DFT results

We ran PET-OMAD-S (machine-learned potential) on V₂TiSiC₄ (space group P3m1, no. 156) and found that its bulk modulus is 194 GPa.
When InGa₃BAs₅ (space group R3m, no. 160) is calculated with PET-OMat-S (machine-learned potential), the bulk modulus is 62 GPa.
We ran DFT-PBEsol on ZrIr2Pt (space group P4/mmm) and found that its bulk modulus is 284 GPa.
When MgCN₂ (space group R-3m, no. 166) is calculated with DFT-PBEsol, the bulk modulus is 104 GPa.
When AgIrZn₂ (space group I-4m2, no. 119) is calculated with PET-OMat-S (machine-learned potential), the bulk modulus is 137 GPa.
We ran PET-OMat-S (machine-learned potential) on LuHf2Ir3Co3In3 (space group Imm2) (remark: not the ground state) and found that its bulk modulus is 156 GPa.
When LiBeZrAu (space group F-43m) is calculated with PET-OMAD-S+D3(BJ) (machine-learned potential), the bulk modulus is 127 GPa.
We ran DFT-PBEsol on NbTiMo₄ (space group Cmmm, no. 65) and found that its bulk modulus is 230 GPa.
When Hf₂InN (space group R3m, no. 160) is calculated with PET-OMAD-S (machine-learned potential), the bulk modulus is 140 GPa.
We ran DFT-PBEsol on Li₂TlAsS₄ (space group I-42m, no. 121) and found that its bulk modulus is 31 GPa.
When MgCdZn₂Te₄ (space group I-42m, no. 121) is calculated with DFT-PBEsol, the bulk modulus is 44 GPa.
We ran DFT-PBEsol on Al₄PAs₂Sb (space group P-42m, no. 111) and found that its bulk modulus is 70 GPa.
We ran DFT-PBEsol on Ba₃SrCa₂S₆ (space group Cm, no. 8) and found that its bulk modulus is 51 GPa.
We ran SevenNet-l3i5 (machine-learned potential) on Sc₃CuO (space group Pm-3m, no. 221) and found that its bulk modulus is 89 GPa.
When Au₄Ge₄BiSb₃ (space group P3m1, no. 156) is calculated with PET-OMat-S (machine-learned potential) (remark: doubtful: it relaxed to a cell whose proportions differ from the given one's by over 8%), the bulk modulus is 42 GPa.
We ran SevenNet-l3i5 (machine-learned potential) on ordered SrS₀.₂₅Se₀.₇₅ (space group P4/mmm, no. 123) and found that its bulk modulus is 43 GPa.